Simulation summary

* Sr7LaPt2 in No. 5: r2SCAN volume 45.2 Å³ per atom
* PbTi2SnW2O12 in No. 1: r2SCAN volume 12.4 Å³ per atom
* germylrubidium (RbGeH3) in No. 160: r2SCAN+rVV10 volume 17.4 Å³ per atom
* Zr5Si4O2S4 in I4mm: r2SCAN volume 16.1 Å³ per atom
* Cu2NiTiO4 in No. 10: r2SCAN+U volume 11.2 Å³ per atom
* Pd3S8 in R-3: r2SCAN volume 18.3 Å³ per atom
* Mg3Rh4Al in No. 229: r2SCAN volume 14.2 Å³ per atom
* Li2NiPdO4 in No. 10: r2SCAN+U volume 9.2 Å³ per atom
* HfTiSnO6 in No. 33: r2SCAN volume 11.4 Å³ per atom
* Zr5NbN5H2 in P3m1: r2SCAN volume 11.2 Å³ per atom
* LiAlGe2P4 in No. 82: HSE06 volume 20.1 Å³ per atom
* BaCaCdSb2 in No. 36: r2SCAN+rVV10 volume 33.9 Å³ per atom
* Mn2Al9C5N in No. 156: r2SCAN volume 12.8 Å³ per atom
* Ti3CdN in No. 221: PBEsol volume 14.1 Å³ per atom
* BiCoNbO5 in No. 55: r2SCAN+U volume 13.2 Å³ per atom
* Nb6MoB8C3 in No. 164: r2SCAN volume 9.8 Å³ per atom